- matlockite-type BaFCl [P4/nmm], (1 0 0) facet, 8.9-Å-thick slab: GGA-PBE CBM depth below vacuum 1.29 eV
- Ga4AlN3P2 [R3m], (11-20) facet, 6.8-Å-thick slab: GGA-PBEsol CBM depth below vacuum 4.05 eV
- SnPtTeSSe2, 2D form: GGA-PBE (remark: doubtful) CBM depth below vacuum 4.30 eV
- Ga2TeSe [P63mc], 2D form, 3-layer-thick film: r2SCAN+D3(BJ) (remark: doubtful) CBM depth below vacuum 4.67 eV
- PbSiCTe [R3m], 2D form, 2-layer-thick film: DFT-LDA (remark: doubtful) CBM depth below vacuum 4.04 eV
- WMo3SSe7 [Cm], 2D form, 2-layer-thick film: PBE+D3(BJ) (remark: doubtful) CBM depth below vacuum 4.00 eV
- half-Heusler ScPdSb [F-43m], (1 1 0) facet, 11.1-Å-thick slab: r²SCAN CBM depth below vacuum 3.82 eV
- magnesium cadmium zinc oxide MgCd2Zn3O6 [P31m], (10-10) facet, 15.3-Å-thick slab: r²SCAN CBM depth below vacuum 4.45 eV
- gallium aluminum oxide GaAlO3 [R-3], (11-20) facet, 9.9-Å-thick slab: GGA-PBE CBM depth below vacuum 4.87 eV
- Sn2S3Se [Pm], 2D form, 2-layer-thick film: PBEsol+D3(BJ) CBM depth below vacuum 5.40 eV
- WMoO4 [Cm], sheet, 2 layers: GGA-PBE CBM depth below vacuum 5.49 eV
- Cd2HgSTe2 [Imm2], (0 1 0) facet, 6.7-Å-thick slab: DFT-LDA CBM depth below vacuum 4.59 eV
- lutetium sesquioxide, slab cut parallel to the (0001) plane, ≈12-Å-thick layer: DFT-LDA CBM depth below vacuum 3.36 eV
- 9R-ZnS [R3m], (11-20) surface, 5.6 Å film: HSE06+D3(BJ) CBM depth below vacuum 2.93 eV [experiment: ZnS (zincblende, F-43m): electron affinity = 3.9 eV]
- hexagonal trisodium bismuthide [P63/mmc], (0001) facet, 19.3-Å-thick slab: GGA-PBEsol CBM depth below vacuum 2.81 eV
- GeSb2Se2Te2 [R3m], 2D form, 1L nanosheet: rev-vdW-DF2 (remark: doubtful) CBM depth below vacuum 4.46 eV